First-principles data

| formula | space group | system | method | remark | result |
|---|---|---|---|---|---|
| Al4AsS3 | I4/mmm | +1.2% [001] uniaxial strain | HSEsol | - | calculated band-gap energy 0.00 eV |
| KLiSnS2 | C2/m | - | PET-MAD-S 1.6+D3(BJ) (machine-learned potential) | without LO-TO splitting | highest phonon wavenumber at q = 0 (without LO–TO splitting) 465 cm⁻¹ |
| MgB2C2 | Pnnm | +5.4% shear strain between [010] and [001] | CHGNet 0.3.0 (machine-learned potential) | - | strain energy E_s 2.926 meV per atom; shear component of the stress tensor 1.844 GPa |
| SnZrCl6 | R-3 | - | CAM-B3LYP | - | average volume per atom 29.7 Å³ per atom |
| NbOIBr | P1 | - | r2SCAN+D3(BJ)-ATM | - | ΔH_f -1.77 eV atom⁻¹ |
| Eu2HfZrP4 | P2/m | - | DFT (r2SCAN) | not the ground state | longitudinal sound velocity v_l (polycrystalline) 5.070 km/s; polycrystalline shear wave velocity 3.062 km/s; Debye temperature from elastic constants 362.3 K |
| La4Zn4Ge2InSn | Imm2 | - | hybrid DFT (HSE06) | doubtful: the cell and its end members may not have kept one structure | excess enthalpy over a mechanical mixture of P-6m2 La2Zn2GeSn and P-6m2 La2Zn2GeIn 2.941 meV per atom |
| wurtzite ZnSe | P63mc | -0.5% uniaxial strain along [11-20] | DFT (r2SCAN) | - | strain energy E_s 0.144 meV per atom; stress along the uniaxial loading direction (positive for tension) -0.407 GPa |
| MgScRh | I4mm | - | optPBE-vdW | - | average volume per atom 18.7 Å³ per atom |
| zinc-blende manganese mononitride | F-43m | - | DFT (PBEsol) | - | average volume per atom 9.3 Å³ per atom |
| Mg3SSe2 | Immm | +1% biaxial strain in the (001) plane | r2SCAN+rVV10 | - | average volume per atom 19.6 Å³ per atom |
| ZrPd2Ga | Fm-3m | - | MS2 | - | average DOS within approximately ±0.2 eV of the Fermi level 0.648 states/eV per atom; mean Fermi velocity ⟨v_F⟩ 3.944 10⁵ m/s |
| CdHgS2 | R3m | - | DFT (PBEsol) | doubtful | average κ_L at room temperature 2.467 W/m-K; c-axis lattice thermal conductivity at room temperature 2.089 W/m-K; lattice thermal conductivity (κ_xx + κ_yy + κ_zz)/3 at room temperature with one isotope per element 2.498 W/m-K |
| K2ZnCdSTe2 | Cm | - | PET-OMAD-S (machine-learned potential) | - | K_0 20 GPa |
| ZrCu2Zn | Fm-3m | - | HSEsol | - | calculated band-gap energy 0.00 eV |
| La3AuS6 | P-1 | (001) in-plane biaxial strain of -1.2% | hybrid DFT (HSE06) | - | lowest zone-centre optic mode frequency (negative when imaginary) 36.51 cm⁻¹ |
| K2HgSiSe4 | I-42m | - | hybrid DFT (HSE06) | - | lattice parameter a 8.101 Å; unit cell dimension c 6.857 Å; density ρ 4.597 g/cm³; nearest-neighbor distance averaged over all atoms 2.616 Å |
| In3GaAs3Sb | Pm | -0.75% [001] uniaxial strain | SOGGA11 | - | strain energy E_s 0.275 meV per atom; stress along the uniaxial loading direction (positive for tension) -0.377 GPa |
| L12 Fe3Ga | Pm-3m | +1.5% shear strain between [001] and [110] | rMS-RPBEl | - | calculated band-gap energy 0.00 eV |
| Ti3TaCN3 | P4/mmm | - | SevenNet-l3i5 (machine-learned potential) | - | ΔH_f -1.44 eV atom⁻¹ |
| titanium tritelluride | P2_1/m | at 4 GPa | r2SCAN+D3(BJ) | - | distance from titanium to the furthest atom in its first coordination sphere 3.131 Å; volume strain ε_V -7.835 % |
| ScHfGe4 | Pm | - | HSE12s | - | calculated band-gap energy 0.00 eV |
| Ti2PdIn | P4/mmm | - | DFT (PBEsol) | - | ΔH_f -0.38 eV atom⁻¹ |
| In2Ga2As3Sb | P3m1 | at 0.5 GPa | optB88-vdW | - | average volume per atom 28.5 Å³ per atom |
| BaSr3Sb2O | I4mm | - | SevenNet-0 (machine-learned potential) | - | average volume per atom 32.5 Å³ per atom |
| PdNiAuIn | Pmmm | (001) in-plane biaxial strain of -1% | SevenNet-0 (machine-learned potential) | doubtful: it relaxed to a cell whose proportions differ from the given one's by over 8% | strain energy E_s 1.450 meV per atom; avg. in-plane stress (+ = tension) -1.492 GPa |
| ScNi4Ga | Cmmm | - | HSE03 | - | average DOS within approximately ±0.2 eV of the Fermi level 0.407 states/eV per atom |
| WMo2STe3Se2 | Cm | under biaxial strain of +3% in the (001) plane, other dimensions fixed | hybrid DFT (HSE06) | - | calculated smallest valence-to-conduction band gap at the same k-point 1.391 eV |
| CaPdF6 | Fm-3m | (111) in-plane biaxial strain of +2% | DFT-LDA | - | strain energy E_s 1.545 meV per atom; avg. in-plane stress (+ = tension) 0.764 GPa |
| PdCu7 | Fm-3m | - | HISS | - | lowest zone-centre optic mode frequency (negative when imaginary) 100.1 cm⁻¹ |
| MgScNi | Cmcm | - | DFT (PBEsol) | - | ΔH_f -0.25 eV atom⁻¹ |
| BiSb3STe5 | Pm | -1.2% [001] uniaxial strain | SevenNet-0+D3(BJ) (machine-learned potential) | - | strain energy E_s 0.429 meV per atom; stress along the uniaxial loading direction (positive for tension) -0.369 GPa |